hexagonal BaZnGa in P-6m2, no. 187
functional: r2SCAN, for the best-conducting or the mean polarisation
energy of the first plasmon for the polarisation of highest conductivity or averaged over polarisations: 9.62 eV

BiCoO3 in Pnma
functional: r2SCAN
volume per atom: 10.9 Å3/atom

tetragonal MgHg3S4 in I-42m, no. 121
functional: r2SCAN+rVV10
D_calc: 6.33 g/cm3
E_compound − E_competing phases: 53 meV/atom
E_coh: 2.60 eV per atom

chalcopyrite magnesium silicon arsenide in I-42d, no. 122
functional: Boltzmann equation in r2SCAN
off-diagonal share of the lattice thermal conductivity at 300 K from r2SCAN Boltzmann transport: 0.61 %
ratio of maximum to minimum directional lattice thermal conductivity at 300 K from the Boltzmann transport equation with the r2SCAN functional: 1.02
r2SCAN BTE phonon thermal conductivity κph in the direction of poorest heat conduction at 300 K: 20.92 W m-1 K-1
mean phonon Γ/ω (r2SCAN, 300 K): 0.5 %
κl,avg (300 K, phonon BTE, r2SCAN): 21.06 W m-1 K-1

monoclinic Ca4CoNi2C5 in C2/m, no. 12
functional: r2SCAN+rVV10
D_calc: 3.55 g/cm3
E_compound − E_competing phases: 17 meV/atom
E_coh: 5.41 eV per atom

monoclinic La2SnTe in C2/c, no. 15
functional: r2SCAN
D_calc: 6.13 g/cm3
E_compound − E_competing phases: 4 meV/atom
E_coh: 4.78 eV per atom
N(EF): 0.15 per eV per atom

(2 0 -3) monoclinic Y6Ir5 surface in C2/m, no. 12
functional: r2SCAN+rVV10
electron work function: 3.13 eV

rhombohedral Ti3MnFe2Co2 in R-3m, no. 166
functional: r2SCAN
total magnetic moment per atom: 0.65 Bohr magnetons per atom

(1 1 0) monoclinic AgGaTeS surface in Cc, no. 9
functional: r2SCAN+rVV10
γ_surf: 0.46 J/m^2

monoclinic Ca6Bi3O in Cc, no. 9
functional: r2SCAN+rVV10
bulk modulus B0: 33 GPa

K2SnSe3 in P-1
functional: r2SCAN+rVV10
bulk modulus B0: 17 GPa

Sc2HfSe4 in Cmmm, gap: HSE06, wavelength: 248, period: 100, width: 30, height: 225
functional: Meep, on r2SCAN
wire-grid PER at 248 nm: 58.8 dB
transmission of the wire grid at 248 nm: 27 %

Lu2C in R-3m
functional: r2SCAN
smallest unscreened plasma frequency for any polarisation direction: 1.30 eV
maximum plasma frequency over all directions: 2.97 eV
ωp (E ∥ a): 2.97 eV
plasma energy along the b direction: 2.97 eV
intraband plasma frequency for c-axis polarisation: 1.30 eV
rms Fermi velocity: 3.43 10⁵ m/s

trigonal Mn3Se2S4 in P3m1, no. 156
functional: r2SCAN+DMFT at 600 K with no U on the anions
optical absorption edge of the insulator at α = 5 μm⁻¹ from dynamical mean-field theory: 0.7 eV
DMFT-calculated solar absorptivity of the insulator at a film thickness of 200 nm: 93 %
α_DMFT(λ = 633 nm): 30.8 per μm
DMFT reflectance at 633 nm: 38 %

tetragonal Ga4GeSb2Se in I-4, no. 82
functional: r2SCAN
D_calc: 5.33 g/cm3
E_compound − E_competing phases: 18 meV/atom
E_coh: 3.13 eV per atom

(0 1 0) orthorhombic La3Sb2S surface in Fddd, no. 70
functional: r2SCAN+rVV10
γ_surf: 0.67 J/m^2